Computed values

compound; symmetry; functional; remark; energy of mixing from YB2 and HfB2 in the P6/mmm structure [meV/atom]
HfY2B6; R-3m, no. 166; DFT-r2SCAN; doubtful: it includes the strain energy of another functional's geometry; 38.47